First-principles data

When La4CSe2S in #10 is calculated with r²SCAN+rVV10, the formation energy is -1.84 eV per atom.